DFT results

LDA run on Se (P3121) (remark: doubtful: it includes the strain energy of another functional's geometry) finished: energy relative to the C2/m phase = -71.04 meV/atom
PET-OMat-S (machine-learned potential) run on ZrTiN2 (R-3m) finished: energy relative to the C2/m phase = -0.04 meV/atom